First-principles data

Q: What does r²SCAN give for Yb3Zn11 [Immm]?
A: The rigidity modulus is 36.7 GPa, the Young's modulus of elasticity is 94.2 GPa, the transverse contraction ratio is 0.28, the ρ_calc is 8.42 g/cm3, the K is 72.6 GPa and the universal anisotropy index (5G_V/G_R + K_V/K_R − 6) is 0.59.